Calculated properties

Pt<sub>4</sub>CaSi<sub>2</sub> (P4<sub>2</sub>/mnm, No. 136) by DFT-r2SCAN -> ρ<sub>ph</sub>(300 K) along the best-conducting direction (r2SCAN) 17.96 micro-ohm cm
Al<sub>3</sub>ZnPd<sub>4</sub> (R3, No. 146) by DFT-r2SCAN -> ρ<sub>ph</sub>(300 K) along the best-conducting direction (r2SCAN) 13.91 micro-ohm cm, resistivity ratio of the least conductive to the most conductive direction at the r2SCAN level 1.03, phonon contribution to the resistivity at 77 K (Ziman formula, r2SCAN meta-GGA) 2.13 micro-ohm cm, r2SCAN relative temperature coefficient of the electron-phonon resistivity, d(ln ρ)/dT, at 300 K 0.369 % per K, τ<sub>Drude</sub> (300 K, r2SCAN) 10.9 fs, r2SCAN plasma frequency 5.66 eV
ZrY<sub>8</sub>N<sub>6</sub> (R-3, No. 148) by DFT-r2SCAN -> ρ<sub>ph</sub>(300 K) along the best-conducting direction (r2SCAN) 27.25 micro-ohm cm
MoHfN (P4/nmm, No. 129) by DFT-r2SCAN -> ρ<sub>ph</sub>(300 K) along the best-conducting direction (r2SCAN) 14.37 micro-ohm cm, resistivity ratio of the least conductive to the most conductive direction at the r2SCAN level 1.32, phonon contribution to the resistivity at 77 K (Ziman formula, r2SCAN meta-GGA) 1.72 micro-ohm cm, r2SCAN relative temperature coefficient of the electron-phonon resistivity, d(ln ρ)/dT, at 300 K 0.412 % per K, τ<sub>Drude</sub> (300 K, r2SCAN) 12.5 fs, r2SCAN plasma frequency 5.00 eV